Simulation summary

PtNiGeSi in Pmm2, P = 2.5 GPa by HSEsol (remark: without LO-TO splitting) => highest Γ-point phonon frequency 421 cm⁻¹
Sn2PtS6 in C2/m by rev-vdW-DF2 (remark: without LO-TO splitting) => highest Γ-point phonon frequency 333 cm⁻¹
AuIrO2 in P63/mmc, lattice parameters set to AuAlO2 values by HSE (remark: doubtful: two programs disagree under PBEsol; without LO-TO splitting) => highest Γ-point phonon frequency 804 cm⁻¹
SrSc2O4 in Cmcm by GGA-PBEsol (remark: without LO-TO splitting) => highest Γ-point phonon frequency 656 cm⁻¹
Sr4TeSe3 in R-3m by GGA-PBEsol (remark: without LO-TO splitting) => highest Γ-point phonon frequency 184 cm⁻¹
Cs3RbAg2P2 in Pm by r²SCAN (remark: without LO-TO splitting) => highest Γ-point phonon frequency 281 cm⁻¹
AgCuSb in F-43m by HSE (remark: without LO-TO splitting) => highest Γ-point phonon frequency 172 cm⁻¹
GaInS2 in R-3m by r²SCAN (remark: without LO-TO splitting) => highest Γ-point phonon frequency 299 cm⁻¹
Cd2Hg2ZnS5 in I-4m2, biaxially strained by -1.5% in the (001) plane, cell otherwise fixed by r²SCAN (remark: without LO-TO splitting) => highest Γ-point phonon frequency 308 cm⁻¹
In5As2Sb3 in Imm2 by PET-OMat-S (machine-learned potential) (remark: without LO-TO splitting) => highest Γ-point phonon frequency 198 cm⁻¹
BaSr2S3 in Immm by HSE (remark: without LO-TO splitting) => highest Γ-point phonon frequency 221 cm⁻¹
RbNa2H3 in Immm, +1.5% [001] uniaxial strain, lateral dimensions fixed by GGA-PBEsol (remark: without LO-TO splitting) => highest Γ-point phonon frequency 852 cm⁻¹